crystal	symmetry	case	theory	remark	result
ordered BiSeCl0.5I0.5	P3m1, #156	substitutional Ti on the Bi site (Ti(Bi)) (6-fold site), sublattice concentration 1/8	PBEsol+SOC	doubtful: the moment doesn't fit the electron count, so bands are partly filled on this k-mesh	total spin magnetic moment of the cell 0.807 Bohr magnetons; largest atomic spin magnetic moment 0.673 Bohr magnetons; maximum absolute site-resolved orbital moment m_orb 0.133 Bohr magnetons
VPt3 intermetallic	Pm-3m, #221	substitutional Ge on the vanadium site (Ge(V)), sublattice concentration 1/8	DFT (PBEsol)	doubtful	total spin magnetic moment of the cell 8.521 Bohr magnetons
RbSbS2	P-1	As substituting for S (site 3 of 4), 1 in 16	DFT (PBEsol)	-	total spin magnetic moment of the cell 1 Bohr magnetons; largest atomic spin magnetic moment 0.372 Bohr magnetons
ordered MgIn1.5Ga0.5O4	R-3m, #166	neutral Mg-on-In antisite (Mg(In)), supercell of 56 atoms	DFT-LDA	doubtful: the moment doesn't fit the electron count, so bands are partly filled on this k-mesh	total spin magnetic moment of the cell 0.832 Bohr magnetons; largest atomic spin magnetic moment 0.060 Bohr magnetons
Ba2OsHO6	Cm, #8	substitutional K on the Ba site (K(Ba)), sublattice concentration 1/10	r²SCAN+D3(BJ)	not the ground state	total spin magnetic moment of the cell 4 Bohr magnetons; largest atomic spin magnetic moment 0.410 Bohr magnetons
Pb6SnSe4Te3	Cm	neutral Se-on-Pb antisite (site 4 of 6), 42-atom cell	DFT-LDA	doubtful: the moment doesn't fit the electron count, so bands are partly filled on this k-mesh	total spin magnetic moment of the cell 0.888 Bohr magnetons; largest atomic spin magnetic moment 0.335 Bohr magnetons
Al6As5Sb	R3, #146	substitutional Sn on the Sb site (Sn(Sb)), sublattice concentration 1/4	HLE17	doubtful	total spin magnetic moment of the cell 0.979 Bohr magnetons
CuBS2	I-42d	Mn substituting for Cu, 1 in 8	r2SCAN meta-GGA	-	total spin magnetic moment of the cell 4 Bohr magnetons; largest atomic spin magnetic moment 3.552 Bohr magnetons